Computed values

With HSE06, we obtain for a Hf2RuRh(110) slab (Fm-3m) (4.6-Å-thick slab) a calculated band gap of 0.00 eV.